Simulation summary

r2SCAN meta-GGA gives Rb3(CO3)2 (space group Pnnm) a theoretical bandgap of 0.00 eV. r2SCAN+D4 gives Ga2SeS (space group Pnma) a modulus of elasticity in shear of 20 GPa and an E-modulus of 49 GPa.